Calculated properties

According to r2SCAN+rVV10, the reaction Zn(C2H5)2(g) + NH2* → NH(ZnC2H5)* + C2H6(g) (exchange with a surface group; the two bonds swap partners) at a surface Al atom on AlN(10-10) slab, otherwise clean (a neighbouring N bears H, 1.23 nm² cell) has a new Zn-N bond length in the product of 1.86 Å.
According to r2SCAN+rVV10, the reaction ZnEt2 → ZnEt* + Et* (dissociative adsorption) on bare GaN(10-10) (0.99 nm² cell) has a new Zn-N bond length in the product of 1.86 Å and a new C-Ga bond length in the product of 1.98 Å.